r²SCAN+SOC gives electron transport in Cu3VTe2Se2 in Cmm2 (remark: The undoped crystal's own electrons and holes change the coefficient by 10 μV/K or more up to 10¹⁸ per cm³ at 600 K and up to 10²⁰ at 900 K, and the second set's often at heavier doping and lower temperature too. Those values, of which some even have their sign reversed, hang on the gap, and on giving electrons and holes the same relaxation time. r2SCAN usually makes a gap too narrow) a highest power factor over relaxation time (300 K) of 16 ×10¹⁰ W/(m K² s), a highest power factor over relaxation time (600 K) of 32 ×10¹⁰ W/(m K² s) and a highest power factor over relaxation time (900 K) of 40 ×10¹⁰ W/(m K² s).